Simulation summary

Within Meep, on r²SCAN with the gap of HSE06, Mo2WScLiO8 (space group Cmc2_1) is found to have an efficiency of one zone of a flat lens at a wavelength of 633 nm of 72 %. Within Meep, on r²SCAN with the gap of HSE06, Ti2HgCaO6 (space group I-42m) is found to have an efficiency of one zone of a flat lens at a wavelength of 633 nm of 62 %. Nb2Ti3Sr4O15 (space group R-3m) was studied in Meep, on r²SCAN with the gap of HSE06, where its efficiency of one zone of a flat lens at a wavelength of 633 nm equals 45 %. WSb2O6 (space group Pc) was studied in Meep, on r²SCAN with the gap of HSE06, where its efficiency of one zone of a flat lens at a wavelength of 633 nm equals 48 %. Within Meep, on r²SCAN with the gap of HSE06, Ti2BiTlO6 (space group R3m) is found to have an efficiency of one zone of a flat lens at a wavelength of 633 nm of 68 %. BeZnTe2 (space group Pna2_1) was studied in Meep, on r²SCAN with the gap of HSE06, where its efficiency of one zone of a flat lens at a wavelength of 633 nm equals 77 %. Within Meep, on r²SCAN with the gap of HSE06, BeZn2Te3 (space group Cc) is found to have an efficiency of one zone of a flat lens at a wavelength of 633 nm of 80 %. Within Meep, on r²SCAN+rVV10 with the gap of HSE06, MgGe2B12 (space group Pnma) is found to have an efficiency of one zone of a flat lens at a wavelength of 633 nm of 79 %. MgZn3Be4Te8 (space group P-4) was studied in Meep, on r²SCAN with the gap of HSE06, where its efficiency of one zone of a flat lens at a wavelength of 633 nm equals 75 %. Within Meep, on r²SCAN with the gap of HSE06, Ti4Hg3SrO12 (space group R-3) is found to have an efficiency of one zone of a flat lens at a wavelength of 633 nm of 60 %. Au8ZnHg3O16 (space group P-4) was studied in Meep, on r²SCAN+rVV10 with the gap of HSE06, where its efficiency of one zone of a flat lens at a wavelength of 633 nm equals 76 %.